Simulation summary

We ran DFT-HSE06 on the Ti3Rh(001) surface (Cmcm) (film thickness 17.5 Å) (remark: doubtful: it includes the strain energy of another functional's geometry) and found that its surface energy is 2.29 J/m2.
We ran r2SCAN+D3(BJ)-ATM on ordered Mg0.5Cd0.5Se0.75Te0.25 (R3m) (remark: doubtful: it includes the strain energy of another functional's geometry) and found that its formation energy is -1.01 eV/atom.
When the neutral I vacancy (V_I) in a sheet of YInI6 (supercell of 32 atoms) is calculated with DFT-r2SCAN, the net spin moment of the cell is 1 μB and the largest spin moment on one atom is 0.321 μB.
We ran DFT-PBEsol on Zn4O3S (I-42m) and found that its calculated smallest direct gap is 0.769 eV.
We ran BEEF-vdW on the Sc6ZnBi2(10-10) surface (P-62m) (film thickness 13.5 Å) and found that its work function is 3.56 eV.
When IrPd3Al4 (R3) is calculated with DFT-HSE06, the density of states within about 0.4 eV of the Fermi level is 0.318 states/eV per atom.
When a neutral Sc antisite on the Cu site (Sc_Cu) in Sc5Fe2Cu (Fmmm) (relative to the pure elements, supercell of 32 atoms) is calculated with DFT-HSE06 (remark: doubtful: it includes the strain energy of another functional's geometry), the formation energy is -6.76 eV.
When NiAgCu3 (Cm) is calculated with DFT-r2SCAN, the density of states within about 0.4 eV of the Fermi level is 0.508 states/eV per atom, the spin polarisation near the Fermi level is -34.05 % and the largest spin moment on one atom is 0.488 μB.
When Bi substituting for Se (site 1 of 4) in Sn3GeSe4 (Pm) (1 in 16) is calculated with DFT-HSE06, the calculated widest gap near the Fermi level is 0.632 eV and the calculated gap between filled and empty levels is 0.000 eV.
We ran PBEsol+U on the (100) surface of Li3UO4 (I4/mmm) (8.9 Å film) and found that its largest spin moment on one atom is 0.830 μB.
We ran DFT-HSE06 on Zn on the Cu site (Zn_Cu) in copper molybdate-III (P-1) (site fraction 1/4) (remark: not the ground state) and found that its calculated widest gap near the Fermi level is 2.784 eV, its calculated gap between filled and empty levels is 2.784 eV, its net spin moment of the cell is 3 μB and its largest spin moment on one atom is 0.776 μB.
We ran HSEsol on Na2UTe2O10 (C2/m) and found that its calculated widest gap near the Fermi level is 3.760 eV and its calculated gap between filled and empty levels is 3.760 eV.
We ran DFT-r2SCAN on ordered Sr0.5Ca0.5GeN (P2_1/m) and found that its formation energy is -0.74 eV/atom.
When a neutral Cd interstitial (Cd_i) in Cd5ZnS2Te4 (P3m1) (supercell of 48 atoms) is calculated with DFT-HSE06, the calculated widest gap near the Fermi level is 0.221 eV and the calculated gap between filled and empty levels is 0.055 eV.
When Ti3Pt2NiSi3 (P3m1) is calculated with DFT-PBEsol, the volume is 15.8 Å³/atom.
We ran DFT-PBEsol on the Hf2CBi(11-20) surface (P6_3/mmc) (film thickness 8.5 Å) and found that its work function is 4.12 eV.
We ran DFT-r2SCAN on a neutral Ag interstitial in Au12Ag3Cu (P4/mmm) (32-atom cell, from the pure elements) and found that its formation energy is 3.03 eV.
We ran r2SCAN+SOC on Sb substituting for Si in Nb5Si3 (P63/mcm) (1 in 12) and found that its density of states within about 0.4 eV of the Fermi level is 0.567 states/eV per atom.
We ran DFT-PBEsol on Se on the P site (Se_P) (next to 2 Al and 2 B) in ordered Ga0.5Al1.5BP3 (C2) (site fraction 1/18) (remark: doubtful) and found that its substitution energy is 0.51 eV.
When Te on the Se site (Te_Se) (site 1 of 4) in Zn3SSe2 (Cm) (site fraction 1/12) is calculated with EV93, the calculated widest gap near the Fermi level is 1.986 eV and the calculated gap between filled and empty levels is 1.986 eV.
We ran WC on the (100) surface plane of HfO2 (hafnium oxide) (P4_2/nmc) (film thickness 3.6 Å) (remark: doubtful: it includes the strain energy of another functional's geometry) and found that its surface energy is 1.01 J/m2.
We ran MS-B86bl on Na substituting for Ca (site 2 of 3) in Ca5AuSi2 (Fmmm) (1 in 20) (remark: doubtful: it includes the strain energy of another functional's geometry) and found that its substitution energy is 0.93 eV.
When hcp rhodium is calculated with DFT-PBEsol, the density of states within about 0.4 eV of the Fermi level is 1.654 states/eV per atom.
We ran DFT-PBEsol on MnAl4 (I4/m) and found that its volume is 14.1 Å³/atom.